First-principles data

Task: estimate the r2SCAN shifted to the HSE06 gap with spin–orbit coupling result for BaBiCa2Na3Sb2 (Amm2, No. 38).
Answer: refractive index along the a axis at 589 nm 3.64, refractive index n along [010] at λ = 589 nm 3.99 and refractive index for 589 nm light polarised parallel to the c-axis 4.25